| Formula | Space group | Theory | EFG tensor eigenvalue Vzz for S [×10²¹ V/m²] | Asymmetry parameter of the electric field gradient at S | Modulus of the sulfur nuclear quadrupole coupling e²Qq/h [MHz] | Highest zero-field quadrupole resonance frequency of the S nuclei [MHz] |
|---|---|---|---|---|---|---|
| Cr₄GeC₂S | P6̄m2, hexagonal | r²SCAN | 3.87 | 0.00 | 6.50 | 3.25 |